{"compound": "diamond-cubic Ge", "space_group": "Fd-3m", "system": "P on Ge's site next to S on Ge's site, at the measured lattice, charge +1, C3v symmetry", "method": "r²SCAN", "mean P–Ge distance over 3 neighbors of the defect P atom in a 64-site cell with one k-point [angstrom]": 2.346, "mean S–Ge distance over 3 neighbors of the defect S atom in a 64-site cell with one k-point [angstrom]": 2.381, "net μ_spin [μB]": 0}